Calculated properties

1. InZr2B (No. 194): rSCAN density of states within about 0.2 eV of the Fermi level 0.577 states/eV per atom
2. tantalum nitride (TaN) (No. 186): optB88-vdW density of states within about 0.2 eV of the Fermi level 0.224 states/eV per atom
3. SnSi4C2Ge3 (No. 8): DFT (r2SCAN) density of states within about 0.2 eV of the Fermi level 0.098 states/eV per atom
4. aluminum (Al) (No. 220): DFT (r2SCAN) (remark: doubtful) density of states within about 0.2 eV of the Fermi level 0.372 states/eV per atom
5. Cu4RbS3 (No. 123), +1.8% shear strain between [110] and [001]: TPSS density of states within about 0.2 eV of the Fermi level 0.517 states/eV per atom
6. Mn2SrP2 (No. 164): DFT-PBEsol density of states within about 0.2 eV of the Fermi level 0.684 states/eV per atom, spin polarisation near the Fermi level 14.42 %, largest spin moment on one atom 1.814 μB
7. Pd5CuP2As2 (No. 42), -1.2% biaxial strain in the (010) plane: DFT-PBEsol density of states within about 0.2 eV of the Fermi level 0.591 states/eV per atom, energy relative to the unstrained cell 2.193 meV/atom, mean in-plane stress, positive in tension -1.774 GPa
8. manganese telluride (MnTe) (No. 194), +2.4% biaxial strain in the (0001) plane: DFT-PBE density of states within about 0.2 eV of the Fermi level 1.208 states/eV per atom, mean Fermi velocity 2.315 10⁵ m/s, spin polarisation near the Fermi level -35.03 %, largest spin moment on one atom 2.378 μB; vs observed: unstrained MnTe (NiAs type, P63/mmc): ordered moment = 5 μB (for Mn)
9. CuAl (No. 166): DFT-PBEsol density of states within about 0.2 eV of the Fermi level 0.328 states/eV per atom, mean Fermi velocity 9.272 10⁵ m/s
10. Sn4Ta3Zr3 (No. 38): rev-vdW-DF2 density of states within about 0.2 eV of the Fermi level 0.418 states/eV per atom
11. Li2PtGa (F-43m): DFT-PBE density of states within about 0.2 eV of the Fermi level 0.345 states/eV per atom, mean Fermi velocity 8.503 10⁵ m/s
12. GaBSb2 (No. 156): RPBE density of states within about 0.2 eV of the Fermi level 0.087 states/eV per atom
13. Ni3Pt2Fe5 (No. 123), +1% biaxial strain in the (001) plane, other dimensions held: WC density of states within about 0.2 eV of the Fermi level 0.741 states/eV per atom, spin polarisation near the Fermi level -49.49 %, largest spin moment on one atom 2.782 μB
14. CoNiSi4 (R-3m): DFT-PBE density of states within about 0.2 eV of the Fermi level 0.191 states/eV per atom
15. Al2Th3 (No. 127), -1.5% biaxial strain in the (001) plane: DFT (r2SCAN) density of states within about 0.2 eV of the Fermi level 1.170 states/eV per atom, energy relative to the unstrained cell 4.054 meV/atom, mean in-plane stress, positive in tension -1.478 GPa
16. Mg2MoP2F (P-6m2): DFT-PBEsol density of states within about 0.2 eV of the Fermi level 0.273 states/eV per atom